Crystal	Symmetry	Theory	Result
monoclinic Y₄Sb₂PSe	P2/m	r²SCAN+rVV10	field gradient Vzz (P) -0.78 ×10²¹ V/m²; field gradient's asymmetry (P) 0.41; field gradient Vzz (Se) -2.96 ×10²¹ V/m²; field gradient's asymmetry (Se) 0.32
tetragonal SrCu₄Ga₂	I4/mcm	r2SCAN	field gradient Vzz (Sr) 11.4 ×10²¹ V/m²; field gradient's asymmetry (Sr) 0.00; quadrupole coupling size (Sr) 83.8 MHz; highest NQR line (Sr) 14.0 MHz; field gradient Vzz (Cu) -2.59 ×10²¹ V/m²; field gradient's asymmetry (Cu) 0.26
tetragonal Ni₅ZnS	P4/mmm	r2SCAN	field gradient Vzz (Zn) -0.77 ×10²¹ V/m²; field gradient's asymmetry (Zn) 0.00; quadrupole coupling size (Zn) 2.27 MHz; highest NQR line (Zn) 0.680 MHz; field gradient Vzz (S) 1.52 ×10²¹ V/m²; field gradient's asymmetry (S) 0.00
tetragonal Mg₂FeNi₅B₂	P4/mbm	r2SCAN	field gradient Vzz (B) -0.43 ×10²¹ V/m²; field gradient's asymmetry (B) 0.54; quadrupole coupling size (B) 0.427 MHz; highest NQR line (B) 0.223 MHz
triclinic C₅H₁₁IN₂OS	P1̄	r²SCAN+rVV10	field gradient Vzz (O) -14.4 ×10²¹ V/m²; field gradient's asymmetry (O) 0.79; quadrupole coupling size (O) 8.92 MHz; highest NQR line (O) 2.44 MHz; field gradient Vzz (S) 18.8 ×10²¹ V/m²; field gradient's asymmetry (S) 0.78
monoclinic CuGa₂Te₃I	Cm	r²SCAN+rVV10	field gradient Vzz (Cu) 1.83 ×10²¹ V/m²; field gradient's asymmetry (Cu) 0.27; quadrupole coupling size (Cu) 9.75 MHz; highest NQR line (Cu) 4.94 MHz; field gradient Vzz (I) 51.5 ×10²¹ V/m²; field gradient's asymmetry (I) 0.69
cubic Nd₃Au₃Bi₄	I4̄3d	r²SCAN+rVV10	field gradient Vzz (Bi) -46.2 ×10²¹ V/m²; field gradient's asymmetry (Bi) 0.00; quadrupole coupling size (Bi) 471 MHz; highest NQR line (Bi) 78.5 MHz
cubic LaW₄O₁₂	Im3̄m	r²SCAN+U	field gradient Vzz (La) 0.00 ×10²¹ V/m²; field gradient Vzz (W) -9.94 ×10²¹ V/m²; field gradient's asymmetry (W) 0.00; field gradient Vzz (O) 3.00 ×10²¹ V/m²; field gradient's asymmetry (O) 0.83; quadrupole coupling size (O) 1.86 MHz